DFT results

[r²SCAN] Ba₄GaGe₃ [Pmm2, No. 25]: spontaneous magnetization = 0.025 T, DOS spin polarization at E_F = -34 %
[r²SCAN] MnCo2Ni8 [C2/m]: spontaneous magnetization = 1.28 T, DOS spin polarization at E_F = -64 %
[r²SCAN] Rh4Pt5 [I4/mmm]: spontaneous magnetization = 0.43 T, DOS spin polarization at E_F = 28 %
[r²SCAN] Ti₂NbAuN [P4/mmm, No. 123]: spontaneous magnetization = 0.052 T, DOS spin polarization at E_F = -5 %
[r²SCAN] Na4U3NpN8 [R-3m]: spontaneous magnetization = 0.24 T
[r²SCAN] FeRh₄CuGa₂ [P4/mmm, No. 123]: spontaneous magnetization = 0.54 T, DOS spin polarization at E_F = -23 %
[r²SCAN] La4Ag3In2 [C2/m]: spontaneous magnetization = 0.043 T, DOS spin polarization at E_F = 32 %
[r²SCAN] Mn2Fe4Ga2C [P4/mmm]: spontaneous magnetization = 1.77 T, DOS spin polarization at E_F = -27 %
[r²SCAN] YVFe4 [F-43m]: spontaneous magnetization = 0.80 T, DOS spin polarization at E_F = -54 %
[r²SCAN] Eu₃Os₂O₁₀ [C2/m, No. 12]: spontaneous magnetization = 1.18 T, DOS spin polarization at E_F = 99 %
[r²SCAN+rVV10] MnGeTe₄ [P2/m, No. 10]: spontaneous magnetization = 0.20 T, DOS spin polarization at E_F = 30 %
[r²SCAN] RbCu2SnF8 [P-1]: spontaneous magnetization = 0.062 T, DOS spin polarization at E_F = -100 %
[r²SCAN+U] Sn₃MoF₉ [Cc, No. 9]: spontaneous magnetization = 0.14 T
[r²SCAN] Cr₂NiIr₉ [P4/mmm, No. 123]: spontaneous magnetization = 0.11 T, DOS spin polarization at E_F = 18 %
[r²SCAN] Sc₄Ni₂Pd [R-3m, No. 166]: spontaneous magnetization = 0.019 T, DOS spin polarization at E_F = 1 %
[r²SCAN] K2IrBr2F4 [C2/m]: spontaneous magnetization = 0.058 T
[r²SCAN+U+rVV10] RbCuPuBr6 [C2/c]: spontaneous magnetization = 0.15 T, DOS spin polarization at E_F = 100 %
[r²SCAN+U] NpMo₂O₆ [P4₂/mnm, No. 136]: spontaneous magnetization = 0.71 T, DOS spin polarization at E_F = 100 %
[r²SCAN] Ba₃Zn₄Ge₂ [C2/m, No. 12]: spontaneous magnetization = 0.035 T, DOS spin polarization at E_F = 9 %
[r²SCAN+U] Mg2InWO6 [P1]: spontaneous magnetization = 0.10 T
[r²SCAN] WCr₂Ni₉ [P4/mmm, No. 123]: spontaneous magnetization = 0.54 T, DOS spin polarization at E_F = 90 %
[r²SCAN] EuGeN2 [I-42d]: spontaneous magnetization = 1.45 T
[r²SCAN] Fe₆IrGa [R-3m, No. 166]: spontaneous magnetization = 2.02 T, DOS spin polarization at E_F = -29 %
[r²SCAN] Mo₂Mn₂₁C₆ [Fm-3m, No. 225]: spontaneous magnetization = 0.57 T, DOS spin polarization at E_F = 18 %